With ωB97M-V//r2SCAN+rVV10 with a CCSD(T) cluster correction, we obtain for the etch step (*CH2)2(*O)SiF + HF(g) + NH3(g) → (*CH2)(*O)SiF2 + *CH3 + NH3(g) (HF breaking the Si-C back bond, with NH3 as the proton's relay; CH2 in place of two of the site's O neighbours) on hydroxylated α-cristobalite SiO2(101) surface with a single-silanol density of 4.9 OH/nm² (1.63 nm² slab cell) (remark: r2SCAN+rVV10 missed its lab check on barriers; a higher saddle may lie on the way; the saddle covers only a later part of the step) a ΔE‡ relative to the adsorbed state of 1.97 eV and a transition-state energy relative to the separated reactants of 0.67 eV.
With RPBE//r2SCAN+rVV10, we obtain for the etch step (*Ge)3GeF + MeOH(g) → (*Ge)3Ge(OCH3) + HF(g) (MeOH replacing F) on Ge(111) covered by 1 ML F (one per top Ge atom) (1.25 nm² slab cell) (remark: r2SCAN+rVV10 missed its lab check on barriers) a ΔE‡ relative to the adsorbed state of 0.47 eV, a transition-state energy relative to the separated reactants of 0.57 eV, an ETS − E_products(ads) of 0.30 eV and an Ea,overall (largest rise from any state to a later one, incl. desorption) of 0.57 eV.